DFT results

We ran SevenNet-l3i5 (machine-learned potential) on InGa2AlO6 in Cm (+1.6% biaxial strain in the (001) plane) and found that its V/N is 11.8 Å3/atom.
We ran HSE06@PBE on CaPbF4 in #123 and found that its calculated VBM–CBM gap is 5.88 eV.
When hexagonal diamond Si in P63/mmc is calculated with HSE03, the calculated VBM–CBM gap is 0.88 eV. When Si (P63/mmc) is measured, the optical gap is 1.2 eV (4H, single crystal).
When NbP in Pnma (+3.6% biaxial strain in the (100) plane) is calculated with WC, the density of states N(E) averaged over approximately E_F ± 0.2 eV is 0.430 states/eV per atom.